Calculated properties

Sr2YRh4Sb3 (space group P-4m2, no. 115) was studied in r2SCAN+SOC (remark: doubtful: the average over energy may be far from the value at the Fermi level itself, and can even change the other way), where its average DOS within approximately ±0.4 eV of the Fermi level equals 0.617 states/eV per atom.
PtSbSe (space group Pmn21, no. 31) was studied in HSEsol, where its average DOS within approximately ±0.2 eV of the Fermi level equals 0.433 states/eV per atom.
TiNb2V (space group F-43m, no. 216) was studied in SevenNet-0 (machine-learned potential), where its atomic volume equals 16.8 Å^3/atom.
A neutral Cr vacancy in CrPd5P (space group P4/mmm) (28-atom cell) was studied in PBEsol+SOC, where its average DOS within approximately ±0.4 eV of the Fermi level equals 0.661 states/eV per atom, its total spin magnetic moment of the cell equals 8.896 μ_B, its maximum local spin moment equals 2.975 μ_B and its largest orbital moment magnitude on any atom equals 0.038 μ_B.
Within DFT (LDA), a neutral Be-on-Li antisite in LiBeAs (space group P63mc) (72-atom cell, from the pure elements) (remark: doubtful: it includes the strain energy of another functional's geometry) is found to have a ΔEf of 3.07 eV.
Within DFT-PBEsol, MnFe2Ni (space group P-6m2, no. 187) (remark: doubtful) is found to have an average DOS within approximately ±0.2 eV of the Fermi level of 1.205 states/eV per atom, a mean magnitude of the group velocity on the Fermi surface of 2.690 10⁵ m/s, a spin polarization near EF of -29.24 %, a GH of 141.5 GPa, a Hill-averaged Young's modulus of 358.6 GPa and a c11 of 478.3 GPa.
The neutral boron interstitial in CrPd14Ag (space group P4/mmm, no. 123) (supercell size: 32 atoms) was studied in HSEsol, where its average DOS within approximately ±0.4 eV of the Fermi level equals 0.574 states/eV per atom, its spin polarization near EF equals 46.66 %, its total spin magnetic moment of the cell equals 1.533 μ_B and its maximum local spin moment equals 3.532 μ_B.
Fe substituting for V (6-fold site) in V7Ni6 (space group R-3m) (1 in 28) was studied in hybrid DFT (HSE06), where its energy of substitution equals 1.65 eV.